Computed values

r²SCAN+rVV10 gives Li(110) on CaF2(111) (fluorite structure) (remark: this method failed a lab check: a work of adhesion's change between two substrates) an ideal work of separation (W_sep) of 0.410 J/m^2, an adhesion work (no more than twice the surface energy of the metal) of 0.409 J/m^2 and a wetting angle θ of 105 degrees.

r²SCAN+rVV10 predicts that monolayer MoS2 on Ti(10-11) (remark: the sheet didn't stay whole) has a work of adhesion W_adh for rigid separation of 3.55 J/m^2, an interlayer spacing at the contact of 1.63 Å, a WF of the contact of 4.20 eV and a vacuum level change (sheet-covered minus bare surface) of 0.825 eV.

r²SCAN+rVV10 predicts that a film of Ni3Sn4(100) [C2/m] on AgGaS2(110) [I-42d] (remark: this method failed a lab check: work of separation) has a separation work of 1.71 J/m^2.

r²SCAN+rVV10 with HSE06 band edges predicts that the Ca2AsI(10-14) [R-3m]/CdZnTe2(001) [P-4m2] [zincblende (100)] heterojunction has a valence band discontinuity ΔEv (positive if higher in Ca2AsI) of -0.339 eV and a conduction band discontinuity ΔEc (positive if higher in Ca2AsI) of 0.236 eV.

r²SCAN+rVV10 gives a film of NbTe2(20-1) [C2/m] on In(101) [I4/mmm] a separation work of 0.688 J/m^2, a shortest interatomic distance across the interface of 3.12 Å and a ΔΦ (NbTe2 relative to In) of 1.03 eV.

r²SCAN+rVV10 predicts that a film of NaH(100) [Fm-3m] on BaS3(100) [P-42_1m], coincidence cell 2 has a separation work of 0.284 J/m^2, a shortest interatomic distance across the interface of 2.73 Å and an interface dipole potential of -1.13 eV.

r²SCAN+rVV10 with HSE06 band edges gives the CsAuCl3(001) [I4/mmm]/WO3(001) [P4/nmm] heterojunction a valence band discontinuity ΔEv (positive if higher in CsAuCl3) of 2.04 eV and a conduction band discontinuity ΔEc (positive if higher in CsAuCl3) of 1.22 eV.

r²SCAN+rVV10 gives a Zn(0001) contact to 1L-WSSe (Se side down) a work of adhesion W_adh for rigid separation of 0.438 J/m^2, an interlayer spacing at the contact of 3.30 Å, a WF of the contact of 4.17 eV and a vacuum level change (sheet-covered minus bare surface) of 0.655 eV.

r²SCAN+rVV10 with HSE06 band edges predicts that the CrSBr(001) [Pmmn]/Ge(110) [Fd-3m] heterojunction has a valence band discontinuity ΔEv (positive if higher in CrSBr) of -1.33 eV and a conduction band discontinuity ΔEc (positive if higher in CrSBr) of -0.269 eV.

r²SCAN+rVV10 with HSE06 band edges predicts that YSi(001) [Cmcm] deposited on SrZrO3(100) [Pm-3m], coincidence cell 2 (remark: this method failed a lab check: a barrier's change between two metals on one substrate) has a φBn of 1.03 eV and a φBp of 3.82 eV.

r²SCAN+rVV10 predicts that C2/m Lu2Si2O7(010) on R-3m RbHoSe2(0001) has a separation work of 0.875 J/m^2, a shortest interatomic distance across the interface of 2.64 Å and an interface dipole potential of 2.43 eV.

r²SCAN+rVV10 gives Fm-3m Co2MnSi(110) on Fm-3m Ir(110) a separation work of 5.25 J/m^2, a shortest interatomic distance across the interface of 2.45 Å and a ΔΦ (Co2MnSi relative to Ir) of -0.308 eV.

HSE06 with r²SCAN's spin-orbit shift predicts that a vertical ZnPS3/MoSeTe heterostructure of monolayers has a calculated bandgap of MoSeTe of 1.59 eV and a calculated bandgap of ZnPS3 of 3.43 eV.

r²SCAN+rVV10 with HSE06 band edges gives the BeSe(110) [F-43m]/VFeSb(110) [F-43m] heterojunction a valence band discontinuity ΔEv (positive if higher in BeSe) of -0.943 eV and a conduction band discontinuity ΔEc (positive if higher in BeSe) of 0.947 eV.

r²SCAN+rVV10 predicts that a film of InGaSb2(112) [P-4m2] [zincblende (110)] on ZrSiO4(110) [I4_1/amd] has a separation work of 0.426 J/m^2, a shortest interatomic distance across the interface of 2.06 Å and an interface dipole potential of 0.0223 eV.

r²SCAN+rVV10 with HSE06 band edges predicts that the SrP(10-10) [P-62m]/Bi12SiO20(110) [I23] heterojunction has a valence band discontinuity ΔEv (positive if higher in SrP) of 2.43 eV and a conduction band discontinuity ΔEc (positive if higher in SrP) of 0.195 eV.

DFT (r2SCAN) predicts that the (113) surface plane of CaCu6Ge2 (calcium copper germanide) (space group P4/mmm, No. 123) has a work function of 4.19 eV.

DFT (r2SCAN) gives SrZnO2 (space group Pnma) a r²SCAN adhesion energy per unit area on silver (001) of 0.52 J/m^2, a r2SCAN interface energy with Ag(001) of 1.40 J/m^2 and a ratio of work of adhesion to work of cohesion for the interface with Ag(001) (DFT-r2SCAN) of 0.26.

r²SCAN+rVV10 gives a film of In(101) [I4/mmm] on VH2(111) [Fm-3m] a separation work of 1.16 J/m^2, a shortest interatomic distance across the interface of 2.13 Å and a ΔΦ (In relative to VH2) of -0.544 eV.

r²SCAN+rVV10 gives a film of Ag(111) [Fm-3m] on K3P(0001) [P6_3/mmc] a shortest interatomic distance across the interface of 2.64 Å and an interface dipole potential of 3.17 eV.

DFT (r2SCAN) gives V6Ga2H (vanadium gallium hydride) (space group P-4m2, No. 115) a modulus of rigidity of 81 GPa and a Young's modulus (Y) of 201 GPa.

r²SCAN+rVV10 predicts that a film of Ag(100) [Fm-3m] on BaNbO3(100) [Pm-3m] has a separation work of 1.29 J/m^2, a shortest interatomic distance across the interface of 2.52 Å and a ΔΦ (Ag relative to BaNbO3) of 1.83 eV.

r²SCAN+rVV10 with HSE06 band edges predicts that the Li2S(111) [Fm-3m]/Sr2Si(100) [Pnma] heterojunction has a valence band discontinuity ΔEv (positive if higher in Li2S) of -3.08 eV and a conduction band discontinuity ΔEc (positive if higher in Li2S) of 0.451 eV.

r²SCAN+rVV10 gives a film of Tm(0001) [P6_3/mmc] on InP(110) [F-43m] a shortest interatomic distance across the interface of 2.61 Å and an interface dipole potential of -0.841 eV.